Computed values

compound & space group & theory & result & experiment \\
\hline
C$_{14}$H$_{26}$CoO$_{20}$S$_{2}$ & P$\bar{1}$ & r2SCAN+U+rVV10 & saturation magnetic polarisation J$_{s}$ 0.061 T & - \\
EuO$_{8}$Se$_{2}$V & P$\bar{1}$ & DFT (r2SCAN) & saturation magnetic polarisation J$_{s}$ 0.43 T & - \\
AgK$_{6}$Sn$_{2}$ & R$\bar{3}$m & DFT (r2SCAN) & saturation magnetic polarisation J$_{s}$ 0.029 T; spin polarization P at the Fermi energy -14 % & - \\
F$_{6}$Fr$_{2}$Pu & P$\bar{3}$m1 & DFT (r2SCAN) & saturation magnetic polarisation J$_{s}$ 0.24 T & - \\
Mg2Co5NiB2 & P4/mbm & DFT (r2SCAN) & saturation magnetic polarisation J$_{s}$ 0.45 T; spin polarization P at the Fermi energy -45 % & - \\
Co$_{5}$CrPt$_{6}$ & Immm & DFT (r2SCAN) & saturation magnetic polarisation J$_{s}$ 0.63 T; spin polarization P at the Fermi energy -59 % & - \\
Fe$_{3}$Ga$_{3}$Mn$_{2}$ & Pmmm & DFT (r2SCAN) & saturation magnetic polarisation J$_{s}$ 1.52 T; spin polarization P at the Fermi energy -21 % & - \\
MnNi2Rh5 & I4/mmm & DFT (r2SCAN) & saturation magnetic polarisation J$_{s}$ 0.071 T; spin polarization P at the Fermi energy 36 % & - \\
Al$_{3}$Ni$_{12}$Si & P4/mmm & DFT (r2SCAN) & saturation magnetic polarisation J$_{s}$ 0.20 T; spin polarization P at the Fermi energy -65 % & - \\
Co4As3P & Pm & DFT (r2SCAN) & saturation magnetic polarisation J$_{s}$ 0.15 T; spin polarization P at the Fermi energy 48 % & - \\
CuF$_{6}$HgNa$_{2}$ & P2$_{1}$/c & DFT (r2SCAN) & saturation magnetic polarisation J$_{s}$ 0.087 T & - \\
BiCoMg$_{30}$O$_{32}$ & P4/mmm & r2SCAN+U & saturation magnetic polarisation J$_{s}$ 0.038 T & - \\
Al$_{4}$Fe$_{5}$ & I4/mmm & DFT (r2SCAN) & saturation magnetic polarisation J$_{s}$ 1.25 T; spin polarization P at the Fermi energy -40 % & - \\
monazite-type AsCeO$_{4}$ & - & r2SCAN+U & saturation magnetic polarisation J$_{s}$ 0.14 T & - \\
CoNi & Pnma & DFT (r2SCAN) & saturation magnetic polarisation J$_{s}$ 1.43 T; spin polarization P at the Fermi energy -60 % & Co0.5Ni0.5 (alloy, Fm-3m): saturation moment per atom 1.14 μB \\
C2H2Cl2Cu2N3 & Pnna & r2SCAN+rVV10 & saturation magnetic polarisation J$_{s}$ 0.082 T & - \\
LaNiPuS$_{4}$ & P2$_{1}$/m & DFT (r2SCAN) & saturation magnetic polarisation J$_{s}$ 0.31 T; spin polarization P at the Fermi energy 80 % & - \\
HgTaSe2 & P-6m2 & r2SCAN+rVV10 & saturation magnetic polarisation J$_{s}$ 0.087 T; spin polarization P at the Fermi energy -28 % & - \\
Ac$_{2}$Rh & R$\bar{3}$m & r2SCAN+rVV10 & saturation magnetic polarisation J$_{s}$ 0.033 T; spin polarization P at the Fermi energy -3 % & - \\
Co$_{9}$FeTa$_{2}$ & P4/mmm & DFT (r2SCAN) & saturation magnetic polarisation J$_{s}$ 1.03 T; spin polarization P at the Fermi energy -76 % & - \\
CsF$_{6}$K$_{2}$Pd & P2$_{1}$/c & DFT (r2SCAN) & saturation magnetic polarisation J$_{s}$ 0.061 T & - \\
SiVY & P4/nmm & DFT (r2SCAN) & saturation magnetic polarisation J$_{s}$ 0.12 T; spin polarization P at the Fermi energy 35 % & - \\
GaMnSr$_{2}$Te$_{5}$ & Cmc2$_{1}$ & r2SCAN+rVV10 & saturation magnetic polarisation J$_{s}$ 0.16 T; spin polarization P at the Fermi energy 87 % & - \\
Pd$_{3}$Pt$_{12}$W & P4/mmm & DFT (r2SCAN) & saturation magnetic polarisation J$_{s}$ 0.066 T; spin polarization P at the Fermi energy -15 % & - \\